VCrFe (P4/nmm); PET-OMat-S (machine-learned potential); isotropic shear modulus μ (Hill approximation): 88.54 GPa; isotropic Young's modulus in the Voigt–Reuss–Hill (VRH) scheme: 228.6 GPa; elastic constant C11: 309.3 GPa; elastic constant C12: 131.4 GPa; elastic constant C13: 108.2 GPa; elastic constant C33: 326.8 GPa
Hf4Fe (I4/m); HISS; magnetic moment: 0.14 μB/atom
Zr2CoNiSb2 (Fdd2), Rh_Co defect, site fraction 1/4; HSE06 (remark: doubtful: it includes the strain energy of another functional's geometry); substitutional energy: -1.51 eV
orthorhombic SrCuO2, Na_Sr defect, site fraction 1/8; r²SCAN; unit-cell edge length a: 3.581 Å; lattice parameter b: 16.15 Å; unit cell dimension c: 3.884 Å; mean distance between the dopant and its 7 nearest neighbours: 2.630 Å; change in cell volume per atom: -1.461 %
Sc4RhNi2 (R-3m), (0001) slab, 14.4 Å slab; GGA-PBEsol; work function: 2.65 eV
BaLaPSe (R3m); GGA-PBEsol; average volume per atom: 30.7 Å³/atom
KClF2 (R-3m); r2SCAN+D3(BJ)-ATM; E_f: -1.84 eV/atom
Nb4NiAs (P4/mcc), Ti_Nb defect, site fraction 1/16; r²SCAN; substitutional energy: -0.32 eV